{"compound": "Ba3(AsO4)2", "space_group": "R-3m", "system": "(10-11) surface plane, top layer half a plane of Ba, then Ba and O, from the bulk band edges", "method": "r2SCAN meta-GGA", "electron affinity [eV]": -0.35}
{"compound": "Ni(N2H5)2(SO4)2", "space_group": "P-1", "system": "(001) surface, ending in H over H and 2 O, from the bulk band edges", "method": "r2SCAN+U+rVV10", "electron affinity [eV]": 1.95}
{"compound": "Fe2ScF9", "space_group": "P-3m1", "system": "(10-10) surface plane, top layer half a plane of F, then FeF, 2 F and ScF, from the bulk band edges", "method": "r2SCAN+U", "electron affinity [eV]": 6.39}
{"compound": "CuFe2InSe4", "space_group": "I-42m", "system": "(110) surface plane, top layer CuInSe2, then Se, from the bulk band edges", "method": "r2SCAN meta-GGA", "electron affinity [eV]": 4.53}
{"compound": "Li3LaAs2", "space_group": "P-3m1", "system": "(01-11) surface plane, top layer half a plane of Li, then Li and As, from the bulk band edges", "method": "HSE06 hybrid DFT", "electron affinity [eV]": 2.69}
{"compound": "BaGeF6", "space_group": "R-3", "system": "(11-20) surface plane, top layer F, then F and F, from the bulk band edges", "method": "r2SCAN meta-GGA", "electron affinity [eV]": 2.50}
{"compound": "MnSn5Se6", "space_group": "C2/m", "system": "(001) surface plane, top layer half a plane of Sn, then Se, from the bulk band edges", "method": "HSE06 hybrid DFT", "electron affinity [eV]": 3.67}
{"compound": "LaOS", "space_group": "Cmce", "system": "(110) surface plane, top layer La, then S, from the bulk band edges", "method": "r2SCAN meta-GGA", "electron affinity [eV]": 1.54}
{"compound": "orthorhombic Sb2Se3", "system": "(100) surface plane, top layer Se, then Sb, from the bulk band edges", "observed": "Sb2Se3 (Pnma): electron affinity = 4.15 eV", "method": "HSE06 hybrid DFT", "electron affinity [eV]": 4.06}
{"compound": "KSbS2", "space_group": "C2/c", "system": "(001) surface plane, top layer S, then KSb, from the bulk band edges", "method": "r2SCAN+rVV10", "electron affinity [eV]": 3.15}
{"compound": "Cd3Zn2TeSe4", "space_group": "Imm2", "system": "(100) surface plane, top layer Cd3Zn2TeSe4, then Cd3Zn2TeSe4, from the bulk band edges", "method": "HSE06 hybrid DFT", "electron affinity [eV]": 4.38}
{"compound": "CuCrO2", "space_group": "P63/mmc", "system": "(11-20) surface, ending in CuCrO2 over CuCrO2, from the bulk band edges", "method": "r2SCAN+U", "electron affinity [eV]": 2.60}